| formula | symmetry | system | method | shortest Zn–S separation, defect charge 0 [Å] | Δr(Zn) from the lattice site, q = 0 [Å] | shortest Zn–S separation, defect charge -2 [Å] | Δr(Zn) from the lattice site, q = -2 [Å] |
|---|---|---|---|---|---|---|---|
| Ge4SSe3 | P-1, no. 2 | Zn_Ge, ordered alloy, Wyckoff 2i, site coordination 1 S + 2 Se, d_avg = 2.53 Å | hybrid DFT (HSE06) | 2.27 | 0.80 | 2.53 | 0.38 |